{"formula": "e + Ru(CO)(PF₃) → PF₃ + Ru(CO)+ + 2e (dissociative ionization, gas phase)", "xc": "ωB97M-V//ωB97X-D3(BJ)", "remark": "not checked against measurements; unsure, as CCSD(T) disagrees; a ground state's spin is unsure", "0 K thermochemical limit for the reaction [eV]": 8.90}
{"formula": "the gas-phase dissociative electron attachment e⁻ + W(OH) → W⁻ + OH", "xc": "PBE0-D3(BJ)//ωB97X-D3(BJ)", "remark": "not checked against measurements; includes a large, rough spin-orbit shift; a ground state's spin is unsure", "0 K thermochemical limit for the reaction [eV]": 3.32}